Crystal  Space group  System  Theory  Remark  Result
Zr4In2AlGa  #65  1/1 SL  OFR2  -  atomic volume 20.1 Å3/atom
NbTiWCo  #99  -  DFT-LDA  doubtful: it includes the strain energy of another functional's geometry  E_form -0.12 eV atom⁻¹
Zn4Ga2MgAl  #12  1/1 SL  MACE-MPA-0 (machine-learned potential)  -  atomic volume 17.0 Å3/atom
Ta2CoAgCu4  #25  1/1 SL  r²SCAN  -  calculated density 12.02 g/cm^3; avg. NN distance rNN 2.567 Å; length of lattice vector a 4.324 Å; b 5.489 Å; unit cell dimension c 4.558 Å; average bond length from Co to its 12 closest atoms 2.643 Å
Ba4Pt2AuZn  P-6m2  -  r2SCAN+SOC  doubtful: it includes the strain energy of another functional's geometry  E_form -0.63 eV atom⁻¹
CsAlBiH  #156  -  DFT-LDA  -  theoretical band gap 0.87 eV
LaYIr2As2  Pmm2  2 + 2 superlattice  GGA-PBEsol  -  theoretical band gap 0.00 eV
InSnBi  #156  -  optB86b-vdW  -  N(E) within ~0.4 eV of EF 0.521 states/eV per atom